{"formula": "polar orthorhombic (Pca21) ZrO2 with Al on 6.25% of the cation sites and compensating vacancies on 1.56% of the O sites", "case": "biaxially strained (+2%) (001) film, one Zr30Al2O63 special quasi-random supercell, monodomain state, direction 1 the long axis and direction 3 the polar axis, with P measured from fluorite", "xc": "r²SCAN+rVV10", "remark": "not checked against measurements; the polar phase is strongly distorted", "stiffness matrix element C11 [GPa]": 224, "stiffness matrix element C22 [GPa]": 350, "stiffness matrix element C33 [GPa]": 357, "stiffness matrix element C23 [GPa]": 120, "stiffness matrix element C13 [GPa]": 77, "stiffness matrix element C12 [GPa]": 69}
{"formula": "Mg/Nb co-substituted wurtzite GaN with cation-site fractions of 25% Mg and 12.5% Nb", "case": "σ = 0, monodomain, single SQS configuration, Ga30Mg12Nb6N48", "xc": "DFT-r2SCAN", "remark": "not checked against measurements", "stiffness matrix element C11 [GPa]": 280, "stiffness matrix element C12 [GPa]": 120, "stiffness matrix element C13 [GPa]": 99, "stiffness matrix element C33 [GPa]": 258, "stiffness matrix element C44 [GPa]": 76}
{"formula": "polar orthorhombic (Pca21) HfO2 with Y on 6.25% of the cation sites and Nb on 6.25% of the cation sites", "case": "(001) film at 0% biaxial strain, one quasi-random Hf28Y2Nb2O64 cell, single domain, axis 1 the long one and 3 along the polarization as counted from fluorite", "xc": "DFT-PBEsol", "remark": "not checked against measurements", "stiffness matrix element C11 [GPa]": 374, "stiffness matrix element C22 [GPa]": 388, "stiffness matrix element C33 [GPa]": 378, "stiffness matrix element C23 [GPa]": 129, "stiffness matrix element C13 [GPa]": 115, "stiffness matrix element C12 [GPa]": 147}
{"formula": "polar orthorhombic (Pca21) ZrO2 with Ge on 6.25% of the cation sites", "case": "stress-free, one quasi-random Zr30Ge2O64 cell, single domain, axis 1 the long one and 3 along the polarization as counted from fluorite", "xc": "DFT-PBEsol", "remark": "not checked against measurements", "stiffness matrix element C11 [GPa]": 304, "stiffness matrix element C22 [GPa]": 360, "stiffness matrix element C33 [GPa]": 367, "stiffness matrix element C23 [GPa]": 128, "stiffness matrix element C13 [GPa]": 99, "stiffness matrix element C12 [GPa]": 119}
{"formula": "Zn/Hf co-substituted wurtzite AlN with cation-site fractions of 8.33% Zn and 8.33% Hf", "case": "(0001) layer biaxially strained by -2%, one quasi-random Al40Zn4Hf4N48 structure, one polar domain", "xc": "r²SCAN+rVV10", "remark": "not checked against measurements", "stiffness matrix element C11 [GPa]": 393, "stiffness matrix element C12 [GPa]": 170, "stiffness matrix element C13 [GPa]": 122, "stiffness matrix element C33 [GPa]": 376, "stiffness matrix element C44 [GPa]": 96}
{"formula": "Zn/Ti co-substituted wurtzite AlN with cation-site fractions of 16.7% Zn and 16.7% Ti", "case": "(0001) layer biaxially strained by +1%, one quasi-random Al32Zn8Ti8N48 structure, one polar domain", "xc": "DFT-r2SCAN", "remark": "not checked against measurements", "stiffness matrix element C11 [GPa]": 326, "stiffness matrix element C12 [GPa]": 130, "stiffness matrix element C13 [GPa]": 117, "stiffness matrix element C33 [GPa]": 270, "stiffness matrix element C44 [GPa]": 101}
{"formula": "Mg/Hf co-substituted wurtzite GaN with cation-site fractions of 8.33% Mg and 8.33% Hf", "case": "σ = 0, monodomain, single SQS configuration, Ga40Mg4Hf4N48", "xc": "DFT-PBEsol", "remark": "not checked against measurements", "stiffness matrix element C11 [GPa]": 305, "stiffness matrix element C12 [GPa]": 128, "stiffness matrix element C13 [GPa]": 102, "stiffness matrix element C33 [GPa]": 304, "stiffness matrix element C44 [GPa]": 81}
{"formula": "polar orthorhombic (Pca21) ZrO2 with Y on 3.12% of the cation sites and Nb on 3.12% of the cation sites", "case": "σ = 0, Zr30YNbO64 SQS (one configuration), monodomain, direction 1 = longest axis, direction 3 = +P defined from the fluorite structure", "xc": "DFT-r2SCAN", "remark": "not checked against measurements", "stiffness matrix element C11 [GPa]": 340, "stiffness matrix element C22 [GPa]": 381, "stiffness matrix element C33 [GPa]": 373, "stiffness matrix element C23 [GPa]": 124, "stiffness matrix element C13 [GPa]": 98, "stiffness matrix element C12 [GPa]": 129}